GGA-PBEsol predicts that orthorhombic Ta₃TiCo₁₂ in Immm has a magnetic moment of 0.56 μB per atom.

r²SCAN predicts that the (001) surface plane of monoclinic NiFe₂Se₄ in C2/m (film thickness 10.4 Å) (remark: doubtful) has a magnetic moment of 0.65 μB per atom.

PBEsol+U gives tetragonal GdCuGa₃ in I4mm a magnetic moment of 1.43 μB per atom.

HSEsol predicts that NiC2N2Se2 in C2/m has a magnetic moment of 0.29 μB per atom.

LDA predicts that the (100) surface plane of monoclinic YFeF₆ in C2/m (film thickness 10.5 Å) has a magnetic moment of 0.62 μB per atom.

HSE predicts that the (110) surface of Zr4CoAg in P4/mmm (4.5 Å film) (remark: doubtful: the cells may be in different spin or electronic states, so their differences needn't come from the stated change) has a magnetic moment of 0.06 μB per atom.

TASK gives a sheet of FeWO4Cl in P4/nmm (1 layer) (remark: not the ground state) a magnetic moment of 0.71 μB per atom.

HLE17 predicts that the (110) surface plane of cubic VIrAl₂ in Fm-3m (film thickness 6.4 Å) has a magnetic moment of 0.82 μB per atom.